DFT results

| Formula | System | Functional | Remark | Result |
|---|---|---|---|---|
| the reaction CH3CH(CH3)CH3* → CH3CH(CH2)CH3* + H* on Al-terminated Ni2Al3(10-11) | - | rev-vdW-DF2 | this method missed its lab check | activation barrier relative to the adsorbed reactant 1.20 eV; apparent activation energy relative to the gas-phase reactant 0.80 eV |
| AlN (aluminum nitride) | Si_Al-Ti_Al associate, charge -1, C1 symmetry, local vibrational mode: the only one, mainly a stretch of N-Si | RPBE at r²SCAN's lattice | - | harmonic wavenumber ν̃ 949 cm⁻¹ |